Simulation summary

Al diffusion along the coincidence interface of Mo(110) with β-Si3N4(0001), matched at 15:2 surface cells, rotated by 19.5°, Si3N4 strained by 3.6% and 1.5% / DFT (PBEsol) (remark: the same calculation in r2SCAN missed its lab check; an idealized interface) / substitutional Al energy relative to the most stable Al site there 0.00 eV / energy of the Al_Mo–v_Mo pair above the most favourable Al configuration there 1.10 eV / excess energy of interstitial or interstitialcy Al over the most favorable Al state there 0.67 eV